First-principles data

Task: estimate the HSE06@PBE result for Zr2N2ClBr in Pmm2, #25.
Answer: theoretical band gap 3.12 eV